Computed values

## titanium orthosilicate (space group F-43m)
an optimally tuned hybrid results
computed band gap: 7.88 eV

## Pd5Mn3 (010) (space group Cmmm)
r2SCAN results
surface energy: 1.68 J/m²

## tetragonal indium monotelluride
r2SCAN results
formation energy: -0.39 eV per atom
measured: formation enthalpy -17.2 kcal/mol (298 K)

## V8Ca7SrO16 (12-1) (space group C2)
r2SCAN results
remark: may be polar
surface energy: 0.98 J/m²

## ScZrMnCo3 (space group R3m), (01-15) surface
r2SCAN results
surface energy: 2.10 J/m²

## HfMgN2 (space group I4_1/amd)
r2SCAN results
volume: 11.2 Å³ per atom

## rubidium metatitanate (space group Cmce)
r2SCAN results
formation energy: -2.62 eV per atom

## HZO (space group P-1), P_Hf
the study of a defect in HSE06 (with r2SCAN's lattice and size correction) results
defect's donor level by HSE06, below the conduction-band bottom: 2.58 eV
defect's acceptor level by HSE06, above the valence-band top: 2.85 eV
defect's deepest level by HSE06, from the nearer band edge: 2.58 eV